DFT results

RPBE on rescaled rev-vdW-DF2 geometries predicts that an atomic H overlayer on Mo(100) (hydrogen coverage 10.1 nm⁻²) (remark: the same calculation in rev-vdW-DF2 missed its lab check on pure metals) has a mean adsorption energy per adsorbed H atom w.r.t. ½ H2 in the gas phase, negative if exothermic of -0.47 eV.